Simulation summary

LAK on r2SCAN geometries run on Al-substituted GaN (P63mc, Ga-site dopant fraction 6.25%, dopant concentration 2.7×10²¹ cm⁻³), without spin-orbit coupling, periodic arrangement of neutral dopant atoms, undoped bulk r2SCAN cell dimensions (remark: not checked against measurements) finished: impurity scattering potential for electrons (rms matrix element times cell volume) at q = 0.61 Å⁻¹ and 1.21 eV from the conduction band edge = 20 eV Å³
r²SCAN run on cubic SrTiO3 (Pm-3m) with W on 3.7% of the Ti sites (6.2×10²⁰ cm⁻³), periodic array of neutral dopants, at the undoped r2SCAN lattice, no spin-orbit coupling (remark: not checked against measurements) finished: impurity scattering potential for electrons (rms matrix element times cell volume) at q = 0.54 Å⁻¹ and 0.04 eV from the conduction band edge = 100 eV Å³